Simulation summary

compound & space group & system & method & E_surf [J/m²] \\
\hline
Ca6O5F & #12 & (010) surface, thickness t = 10.1 Å & PBEsol & 1.30 \\